Computed values

We ran DFT-r2SCAN on Ru$_2$CuAl (Pmmm, orthorhombic) and found that its density of states within about 0.2 eV of the Fermi level is 1.308 states/eV per atom and its mean Fermi velocity is 3.399 10⁵ m/s. We ran BLYP on TiRu$_7$ (Fm$\bar{3}$m, cubic) (remark: doubtful) and found that its density of states within about 0.2 eV of the Fermi level is 1.223 states/eV per atom. We ran HSE03 on La$_4$CS$_2$ (Cmmm, orthorhombic) and found that its density of states within about 0.2 eV of the Fermi level is 0.587 states/eV per atom. When AlVGe (P4/nmm, tetragonal) is calculated with DFT-HSE06, the density of states within about 0.2 eV of the Fermi level is 0.202 states/eV per atom. We ran BLYP on IrPd$_3$In$_4$ (P4/mmm, tetragonal) and found that its density of states within about 0.2 eV of the Fermi level is 0.342 states/eV per atom. We ran rMS-RPBEl on V$_2$Pd$_2$C (R$\bar{3}$m, rhombohedral) and found that its density of states within about 0.2 eV of the Fermi level is 1.001 states/eV per atom. When ZnZrRuRh (F$\bar{4}$3m, cubic) is calculated with DFT (LDA), the density of states within about 0.2 eV of the Fermi level is 0.693 states/eV per atom and the mean Fermi velocity is 4.062 10⁵ m/s. When CaAg2 (Imma) is calculated with DFT-r2SCAN, the density of states within about 0.2 eV of the Fermi level is 0.363 states/eV per atom.